Calculated properties

Crystal  Case  Functional  Remark  Result
unsupported 6-cation-layer (001) slab cleaved from ferroelectric o-ZrO2 (Pca21)  polar axis along c, clean surfaces, labeled by the as-cut polarization  one-shot HSE06 on r2SCAN+rVV10 orbitals and geometries  not checked against measurements; the film left that phase as it relaxed, and what it became depends on the search; the k-mesh can miss a band edge  ionisation energy (polarization's positive face) 8.23 eV; ionisation energy (polarization's negative face) 8.23 eV; electron affinity (polarization's positive face) 2.84 eV; electron affinity (polarization's negative face) 2.84 eV; calculated band gap (counting any surface states) 5.39 eV
free-standing Hf0.5Zr0.5O2 slab (parent phase: monoclinic P21/c, orientation: (011), cation layers: 8)  Hf and Zr on alternate atomic planes, top and bottom surfaces each with 3 O exchanged for 3 NH per 38 Å² cell  one-shot HSE06 on r2SCAN+rVV10 orbitals and geometries  this method missed its lab check; sensitive to the arrangement of H; the k-mesh can miss a band edge  ionisation energy (from the bulk band edge, face with the higher vacuum level) 6.38 eV; ionisation energy (from the bulk band edge, face with the lower vacuum level) 6.35 eV
free-standing HfO2 slab (parent phase: monoclinic P21/c, orientation: (-111), cation layers: 5)  with 5 adsorbed H2O per face in a 44 Å² surface unit cell  r2SCAN+rVV10  not checked against measurements; some molecules are loosely bound and turn easily; sensitive to the arrangement of H; the k-mesh can miss a band edge  ionisation energy (mean of both faces) 6.58 eV; electron affinity (mean of both faces) 1.92 eV; calculated band gap (counting any surface states) 4.66 eV
free-standing (100)-cut membrane of rutile-structured TiO2 (P42/mnm) comprising 5 cationic layers  adsorbate-free  HSE06 on r2SCAN+rVV10 geometries  not checked against measurements; the k-mesh can miss a band edge  ionisation energy (mean of both faces) 8.70 eV; electron affinity (mean of both faces) 5.03 eV; calculated band gap (counting any surface states) 3.67 eV